{"formula": "polar orthorhombic HfO2 with Ti substituting for 6.25% of the cations", "case": "biaxially strained (+2%) (001) film, one Hf30Ti2O64 special quasi-random supercell, monodomain state, direction 1 the long axis and direction 3 the polar axis, with P measured from fluorite", "xc": "r²SCAN+rVV10", "remark": "not checked against measurements", "C44 [GPa]": 88, "C55 [GPa]": 64, "C66 [GPa]": 108}
{"formula": "indium gallium oxide (amorphous, 3 In per 1 Ga)", "case": "In atom (with a share of the trapped electrons; neighbours O at 2.10, 2.14 and 2.19 Å; nearest metal Ga at 2.64 Å; 2.02 Å from the defect) at an O vacancy (charge 0; the missing O was bonded to 1 In and 2 Ga; nearest metals Ga at 2.0 Å, In at 2.0 Å, Ga at 2.7 Å, Ga at 3.2 Å and In at 3.5 Å)", "xc": "r²SCAN ΔSCF", "remark": "not checked against measurements; a learned potential made the glass", "In 3d BE shift vs. mean In BE of the defect-free film [eV]": -0.51}
{"formula": "indium gallium oxide (amorphous, 1 In per 1 Ga)", "case": "In atom (neighbours O at 2.06, 2.07, 2.12, 2.14 and 2.34 Å; nearest metal Ga at 3.19 Å; 2.56 Å from the defect) at interstitial H (charge +1; as a hydroxyl; nearest metals Ga at 2.4 Å, In at 2.6 Å, In at 2.6 Å, In at 2.9 Å and In at 3.2 Å)", "xc": "LAK on r²SCAN geometries", "remark": "such values missed their lab check, which had only other elements; a learned potential made the glass", "¹¹⁵In C_Q [MHz]": -243, "quadrupole asymmetry parameter η": 0.52}
{"formula": "SiBCN glass (H atomic fraction 8%, model stoichiometry Si28B24N54C8H10)", "case": "reaction B-N + HF → B-F + H-N of one molecule with one B-N bond, at a representative 1.46 Å B–N bond, with the attacked B coordinated by 3 N, and the leaving N by 1 B and 2 Si at 81° and 83° to that bond", "xc": "rev-vdW-DF2 on r²SCAN+rVV10 geometries", "remark": "the same calculation in r2SCAN+rVV10 missed its lab check on reaction energies; the glass is a bond-switching model; other bonds change too; this glass's gap and easiest reactions may be those of defects", "reaction energy relative to the gas-phase molecule and the pristine glass (negative = exothermic) [eV]": -1.06}
{"formula": "loss of one H atom from adsorbed CH3CH2CH2 to the Ru(10-11) surface, leaving CH3CH2CH* and H*", "xc": "harmonic transition-state theory on optB88-vdW//rev-vdW-DF2", "remark": "the same calculation in rev-vdW-DF2 missed its lab check on barriers", "log10 of the rate constant of the forward reaction in s⁻¹ at 200 °C": 9.5, "log10 of the rate constant of the forward reaction in s⁻¹ at 300 °C": 10.2, "log10 of the rate constant of the forward reaction in s⁻¹ at 400 °C": 10.7, "log10 kb (s⁻¹ per site, unit coverages) at 300 °C": 5.1}
{"formula": "clean cobalt (0001) surface", "case": "butanethiol adsorbed, in-plane cell area 0.84 nm²", "xc": "RPBE//r²SCAN+rVV10", "remark": "not checked against measurements", "molecular adsorption energy, E(surface + molecule) − E(surface) − E(molecule) [eV]": -0.18}
{"formula": "a-InGaZnO (In:Ga:Zn = 1:3:2)", "case": "Zn atom (bonded to 4 O; 2.54 Å from the defect) at interstitial H (charge -1; as a hydroxyl; nearest metals Ga at 2.4 Å, Zn at 2.5 Å, Zn at 2.5 Å, Zn at 2.7 Å and Ga at 2.7 Å)", "xc": "LAK on r²SCAN geometries", "remark": "such values missed their lab check; a learned potential made the glass; metals trap two of the electrons, and in HSE06 such forms are almost never as stable as charge +1; includes a lasting rearrangement of the glass", "QCC C_Q for Zn-67 [MHz]": 24.0}
{"formula": "I atom elimination from SiClBr2I upon gas-phase electron capture to leave the SiClBr2⁻ anion", "xc": "r²SCAN-D4//ωB97X-D3(BJ)", "remark": "not checked against measurements", "thermochemical threshold at 0 K [eV]": 0.03}
{"formula": "[Ru(CH2N5)(H2O)5]⁺ in aqueous solution", "case": "octahedral, singlet, ligand bound by 1 ring N; ligand, in any protonation state: 5-aminotetrazolate", "xc": "ωB97M-V/SMD//B3LYP-D4 with no outer waters", "IAO charge on Ru [e]": 0.88, "intrinsic atomic orbital charge on the 5-aminotetrazolate ligand [e]": -0.65, "IAO group charge averaged over the water ligands [e]": 0.15, "highest IAO charge on any H atom [e]": 0.435}
{"formula": "amorphous InGaZnO4 (a-InGaZnO4)", "case": "In atom (bonded to 6 O; 3.63 Å from the defect) at an O vacancy holding one H (charge -1; as H on metal; the missing O was bonded to 1 In and 3 Ga; nearest metals Ga at 2.0 Å, Ga at 2.2 Å, Ga at 2.5 Å, In at 2.5 Å and In at 2.9 Å)", "xc": "r2SCAN meta-GGA", "remark": "not checked against measurements; a learned potential made the glass; metals trap two of the electrons, and in HSE06 such forms are almost never as stable as charge +1; without the cell's charged background, about 0.2 eV higher per unit of positive charge; with the core hole its sign may differ", "initial-state In 1s binding energy relative to the average for indium in the defect-free film [eV]": -0.62, "initial-state In 1s core-level binding energy shift relative to the same atom in the defect-free structure [eV]": 0.03}
{"formula": "Ta4N3", "sg": "I4/mmm, No. 139", "case": "nickel impurity atoms dissolved, ordered alloy, rich limits from the elemental phases or the onset of spontaneous vacancy formation, competing phases neglected", "xc": "RPBE on r²SCAN geometries", "remark": "the same calculation in r2SCAN missed its lab check", "equilibrium activation energy for diffusion by the Ta vacancy mechanism, relative to its most stable site (Ta-rich limit) [eV]": 3.77, "activation energy for Ta-vacancy-mediated diffusion at equilibrium under N-rich conditions, referenced to the most stable site [eV]": 3.68}
{"formula": "gas-phase reaction HfCpCl3 + C6H5OH → Hf(OC6H5)Cl3 + CpH", "case": "second reactant: a molecular model of a phenolic hydroxyl; surface modeled: an oxidised carbon mask, or a resist", "xc": "transition-state theory with Eckart tunneling on r²SCAN-D4//ωB97X-D3(BJ)", "remark": "not checked against measurements", "log10 of the bimolecular rate constant in cm³/(molecule·s) at 100 °C (high-pressure limit)": -24.0, "log10 of the bimolecular rate constant in cm³/(molecule·s) at 200 °C (high-pressure limit)": -22.4, "log10 of the bimolecular rate constant in cm³/(molecule·s) at 300 °C (high-pressure limit)": -21.3, "log10 of the bimolecular rate constant in cm³/(molecule·s) at 400 °C (high-pressure limit)": -20.5}
{"formula": "reaction TiCp(NH)Cl* → TiCp(NH)* + Cl* on N/Ti-terminated TiN(100)", "xc": "harmonic transition-state theory on rev-vdW-DF2", "remark": "this method missed its lab check on barriers", "log10 of the rate constant of the forward reaction in s⁻¹ at 200 °C": 1.7, "log10 of the rate constant of the forward reaction in s⁻¹ at 300 °C": 3.7, "log10 of the rate constant of the forward reaction in s⁻¹ at 400 °C": 5.1, "log10 kb (s⁻¹ per site, unit coverages) at 300 °C": 10.3}
{"formula": "uncovered Ru(0001) compared with a SiOCH surrogate, methylated amorphous SiO2 carrying 2.8 Si-bound CH3 and 1.4 OH per nm²", "case": "initial uptake of tricarbonyl(trimethylenemethane)ruthenium after the inhibitor pentanenitrile (100 Pa; a full layer wherever it stays), precursor supplied at 10 Pa", "xc": "transition-state theory on optB88-vdW//r²SCAN+rVV10 (no better than guessing on published processes)", "remark": "r2SCAN+rVV10 missed its lab check on sticking probabilities; first steps on ideal surfaces, not a film's selectivity; one patch of a glass that a learned potential made; the limits are for a further step that takes 1 s or no time; the slab may have a lower form; this approach missed its lab check on selectivity; uptake on Ru(0001) is rough; uptake on SiOCH may be too low", "lower limit of the common logarithm of the Ru(0001)-to-SiOCH uptake-rate ratio at 350 °C": 7.0, "orders of magnitude by which uptake on Ru(0001) is faster than on SiOCH at 350 °C, upper limit": 10.5}
{"formula": "dipolar dissociation (DD) channel e⁻ + ReO2H → O⁻ + [Re(O)H]⁺ + e⁻ (gas phase)", "xc": "CCSD(T)//ωB97X-D3(BJ)", "remark": "not checked against measurements; a ground state's spin is unsure", "thermochemical threshold at 0 K [eV]": 13.86}
{"formula": "amorphous SiO2 with 4.1 OH per nm²", "case": "full inhibitor layer of 2,2,6,6-tetramethyl-3,5-heptanedione (enol) (bound by Hthd + OH* → C11H19O2* + H2O), 1.45 nm² cell, 1.4 molecules per nm²", "xc": "r²SCAN+rVV10", "remark": "one patch of a glass that a learned potential made; the full layer is unfavourable at 200 °C and 100 Pa; the slab has a lower form", "largest opening diameter after removal of the most weakly bound molecule [angstrom]": 6.9, "fractional coverage based on van der Waals radii": 0.73, "maximum pinhole diameter [angstrom]": 3.4, "average adsorbate height above the surface (to the top atom of each molecule) [angstrom]": 4.9}